Calculated properties

tetragonal CoFeNi<sub>8</sub> (P4/m)
functional: PBEsol
mixing energy relative to CoNi<sub>4</sub> and FeNi<sub>4</sub> in the I4/m structure: -1.796 meV/atom
ν<sub>VRH</sub>: 0.293
polycrystalline longitudinal elastic wave velocity v<sub>l</sub>: 6.358 km/s
transverse elastic wave velocity in the polycrystal: 3.438 km/s
θ<sub>D</sub> from elastic constants: 522.3 K